Formula; System; Theory; Remark; Activation energy of the reverse reaction, measured from the adsorbed products [eV]; Overall barrier including desorption (largest rise from any state to a later one) [eV]
(01-12) surface of InF3; "ligand transfer F* + AlCl(CH3)2 → CH3* + AlFCl(CH3), which hands CH3 to a top In atom (originally bonded to 6 F; already with 1 CH3 in place of as many F), 1.17 nm² surface cell"; rev-vdW-DF2//r²SCAN+rVV10; "r2SCAN+rVV10 missed its lab check on barriers; a higher saddle may lie on the way; a lower path may exist; other bonds change too; the barrier may be largely the molecule's release from another site"; 2.19; 2.53